First-principles data

Task: estimate the HSE06 result for InB₃NP₃ (Pm) (at a pressure of 9 GPa).
Answer: electronic density of states near the Fermi level (within about 0.2 eV) 0.127 states/eV per atom

Q: What does r2SCAN give for Ni₇Mg (Fm-3m) ((001) in-plane biaxial strain of +1%)?
A: The electronic density of states near the Fermi level (within about 0.2 eV) is 0.975 states/eV per atom, the spin polarization near E_F is -66.69 % and the maximum local spin moment is 0.758 μ_B.

Q: What does optB86b-vdW give for Y2ZrC3 (P-3m1) (on the lattice of Y2ZrN3)?
A: The electronic density of states near the Fermi level (within about 0.2 eV) is 0.573 states/eV per atom.

Task: estimate the PBEsol result for Y₂RuZnC (P4/mmm) ((100) in-plane biaxial strain of +1%).
Answer: electronic density of states near the Fermi level (within about 0.2 eV) 0.318 states/eV per atom, total energy per atom referenced to zero strain 3.947 meV/atom and mean biaxial stress (tension positive) 3.365 GPa